Ag2 B1 Ga1 S4 (space group #82); r²SCAN; bulk modulus: 81 GPa
Ag2 Co1 La6 Ni1 (space group #148); r²SCAN; permittivity at 633 nm (ε1): -6.2; permittivity at 633 nm (ε2): 15
Ni4 Si4 Sr3 (space group #71); r²SCAN; permittivity at 633 nm (ε1): -3.7; permittivity at 633 nm (ε2): 11
fcc indium; r²SCAN; nearest neighbours (In–In): 3.34 Å
Ba2 F2 O1 Se2 V2 (space group #139); r²SCAN; volume: 19.1 Å³/atom
Fe1 Ir1 Ru1 Si1 (space group #216); r²SCAN; states at the Fermi level: 0.53 per eV per atom
Ag1 Al2 V1 (space group #123); r²SCAN; bulk modulus: 120 GPa
B2 Hf2 Ru5 W1 (space group #127); r²SCAN; interband ε2 (0.5 eV): 2.1; interband ε2 (0.75 eV): 4.6; interband ε2 (1 eV): 12; interband ε2 (1.25 eV): 18; interband ε2 (1.5 eV): 27; interband ε2 (2 eV): 37
Cr1 O4 S1 (space group #63); HSE; sizes of the largest moments within atomic spheres (Cr): 3.16 μB
Ce1 La4 N5 (space group #79); r²SCAN; mean Bader charge (La): 1.75 e; mean Bader charge (Ce): 1.91 e; mean Bader charge (N): -1.78 e
Ga1 Ru2 Zr1 (space group #123); r²SCAN; elastic constant (C11): 300 GPa; elastic constant (C12): 171 GPa; elastic constant (C13): 146 GPa; elastic constant (C33): 330 GPa; elastic constant (C44): 87.8 GPa; elastic constant (C66): 109 GPa
SrCoRuAs2 (space group I-4m2); r²SCAN; mean interband ε2 from 800 to 2500 nm: 20
Br6 Cs1 Sc2 (space group #12); r2SCAN+rVV10; nearest neighbours (Sc–Br): 2.66 Å; nearest neighbours (Cs–Br): 3.54 Å
Ca2 Ge1 Ni2 Si1 (space group #99); r²SCAN; absorption of a small sphere in water (400 to 700 nm): 25 μm²/μm³; absorption of a small sphere in water (700 to 1350 nm): 9.7 μm²/μm³
Ca1 O5 Sn2 (space group #2); HSE; computed band gap: 3.50 eV
Ba2Mn(AsO4)2 (space group P-1); r2SCAN+U; formation energy: -2.29 eV/atom
Ge3 In1 Pd4 Y2 (space group #115); r²SCAN; shear modulus: 33.7 GPa; Young's modulus: 92.3 GPa; Poisson ratio: 0.37; density: 8.19 g/cm³; hydrostatic bulk modulus: 117 GPa; universal anisotropy index: 0.38
HfTaMo14 (space group Cmmm); r²SCAN; mean Bader charge (Hf): 1.18 e; mean Bader charge (Ta): 0.55 e; mean Bader charge (Mo): -0.12 e
MgZn2(AsO4)2 (space group P21/c); r2SCAN shifted to the HSE06 gap; refractive index at long wavelengths: 1.69; electronic permittivity: 2.87; refractive index at 589 nm: 1.71; birefringence at long wavelengths: 0.036; birefringence at 589 nm: 0.038; Abbe number: 50
K5IrO6 (space group C2/m); r²SCAN; energy above hull: 0.0 meV/atom; cohesive energy: 3.72 eV/atom; density: 4.04 g/cm³; formation energy with spin-orbit coupling: -1.361 eV/atom; cohesive energy with spin-orbit coupling: 3.67 eV/atom
Ti2 Y1 (space group #63); r²SCAN; reflectance (450 nm): 56 %; reflectance (550 nm): 54 %; reflectance (633 nm): 57 %; reflectance (650 nm): 57 %
C6 Mn23 (space group #225); r²SCAN; elastic constant (C11): 299 GPa; elastic constant (C12): 84.9 GPa; elastic constant (C44): 107 GPa
Ba6 Ca7 (space group #166); r²SCAN; elastic constant (C11): 26.3 GPa; elastic constant (C12): 8.0 GPa; elastic constant (C13): 4.6 GPa; elastic constant (C33): 26.5 GPa; elastic constant (C44): 5.5 GPa; elastic constant (C14): 0.3 GPa
Ni3 S4 Ti1 (space group #215); r²SCAN; net magnetic moment: 0.00 μB/atom